First-principles data

According to DFT-LDA, AuInTe2 (I-42d) (compare: mixture) has a LDA-calculated energy gap of 0.00 eV.
According to DFT-LDA, monoclinic Ti<sub>2</sub>NiCuBa<sub>4</sub>O<sub>12</sub> (#8) (compare: mixture) has a LDA-calculated energy gap of 0.38 eV.
At the DFT-LDA level, orthorhombic Al<sub>4</sub>IrRa (#51) (compare: mixture) shows a LDA-calculated energy gap of 0.00 eV.
According to DFT-LDA, CsNi2Te3 (R-3m) (compare: mixture) has a LDA-calculated energy gap of 0.00 eV.
According to DFT-LDA, RbKBa5Nb8O26 (P4/mmm) (compare: mixture) has a LDA-calculated energy gap of 1.04 eV.
At the DFT-LDA level, SrZn2 (Imma) (compare: elements) shows a LDA-calculated energy gap of 0.00 eV.
According to DFT-LDA, tetragonal Be<sub>4</sub>Pd<sub>3</sub>Ni (#123) (compare: mixture) has a LDA-calculated energy gap of 0.00 eV.
At the DFT-LDA level, orthorhombic CuAsTe (#62) (compare: mixture) shows a LDA-calculated energy gap of 0.00 eV.
According to DFT-LDA, Zr2Ni2Sn (P4/mbm) (compare: mixture) has a LDA-calculated energy gap of 0.00 eV.
At the DFT-LDA level, tetragonal NiZrSc (#127) (compare: structure) shows a LDA-calculated energy gap of 0.00 eV.
According to DFT-LDA, trigonal Au<sub>12</sub>V<sub>36</sub>C<sub>25</sub> (#157) (compare: mixture) has a LDA-calculated energy gap of 0.00 eV.
According to DFT-LDA, hexagonal Ba<sub>9</sub>Ge<sub>3</sub>N<sub>10</sub> (#176) (compare: mixture) has a LDA-calculated energy gap of 0.16 eV.
At the DFT-LDA level, monoclinic Ca<sub>2</sub>SrN<sub>2</sub> (#12) (compare: mixture) shows a LDA-calculated energy gap of 1.11 eV.
At the DFT-LDA level, trigonal AlGa<sub>2</sub>Se<sub>3</sub> (#162) (compare: mixture) shows a LDA-calculated energy gap of 0.78 eV.
At the DFT-LDA level, monoclinic Al<sub>4</sub>PbO<sub>7</sub> (#15) (compare: mixture) shows a LDA-calculated energy gap of 3.65 eV.
At the DFT-LDA level, rhombohedral ScCaS<sub>2</sub> (#166) (compare: mixture) shows a LDA-calculated energy gap of 0.00 eV.
At the DFT-LDA level, Ag4Ru4O13 (P2/c) (compare: elements) shows a LDA-calculated energy gap of 0.00 eV.
According to DFT-LDA, hexagonal Zn<sub>8</sub>Au<sub>24</sub>Th<sub>4</sub>Ba<sub>11</sub>Cs (#191) (compare: mixture) has a LDA-calculated energy gap of 0.00 eV.
At the DFT-LDA level, bixbyite Al2O3 (Ia-3) (compare: structure) shows a LDA-calculated energy gap of 5.62 eV. Measurements on Al2O3 (phase not stated) find a band gap of 8.7 eV (approximate value).
At the DFT-LDA level, trigonal Zr<sub>5</sub>N<sub>6</sub> (#164) (compare: mixture) shows a LDA-calculated energy gap of 0.00 eV.
According to DFT-LDA, La2N3H3 (C2/m) (compare: mixture) has a LDA-calculated energy gap of 1.90 eV.